DFT results

Within HISS, a Si dangling bond (backed by three O) with P in place of the Si near the interface of SiO2 on Si0.75Ge0.25(110) strained to Si (4.3 Å into the amorphous SiO2 from interface 2) (remark: one site in one model; not checked against measurements) is found to have a passivation reaction energy (negative if exothermic) exchanging atoms with black P and Si (Fermi level at mid-gap of Si0.75Ge0.25) of 0.87 eV.

a Si dangling bond (backed by two Si and one O) with P in place of the Si near the interface of SiO2 on Si(001) (z = 1.3 Å into Si, with z = 0 at interface 1) was studied in HISS (remark: one site in one model; not checked against measurements), where its passivation reaction energy (negative if exothermic) exchanging atoms with black P and Si (Fermi level at mid-gap of Si) equals -0.45 eV.

Within HISS, a Si dangling bond (backed by three Si) with P in place of the Si near the interface of HfO2 on Si(001) (0.6 Å into the Si from interface 1, the upper (001) face of Si against HfO2) (remark: one site in one model; not checked against measurements) is found to have a passivation reaction energy (negative if exothermic) exchanging atoms with black P and Si (Fermi level at mid-gap of Si) of -1.40 eV.

a Si dangling bond (backed by one Ge, one O and one Si) with P in place of the Si near the interface of HfO2/SiO2 on Si0.75Ge0.25(001) strained to Si (0.6 Å into the Si0.75Ge0.25 from interface 1, the upper (001) face of Si0.75Ge0.25 against SiO2) was studied in r2SCAN meta-GGA (remark: one site in one model; not checked against measurements), where its passivation reaction energy (negative if exothermic) exchanging atoms with black P and Si (Fermi level at mid-gap of Si0.75Ge0.25) equals -0.20 eV.

a Si dangling bond (backed by two N and one O) with P in place of the Si near the interface of Si4O5N2 on Si(001) (4.1 Å into the a-Si4O5N2 from interface 1) was studied in HISS (remark: one site in one model; includes a wider rearrangement of the stack; not checked against measurements), where its passivation reaction energy (negative if exothermic) exchanging atoms with black P and Si (Fermi level at mid-gap of Si) equals 0.57 eV.

P substituting for the Si atom at a dangling-bond site (three O back bonds) near the interface between SiO2 and the polar faces of 4H-SiC (4.6 Å inside the amorphous SiO2 layer from interface 1, which it forms with the Si face ((0001)) of 4H-SiC) was studied in HISS (remark: one site in one model; not checked against measurements), where its passivation reaction energy (negative if exothermic) exchanging atoms with black P and Si (Fermi level at mid-gap of 4H-SiC) equals 1.14 eV.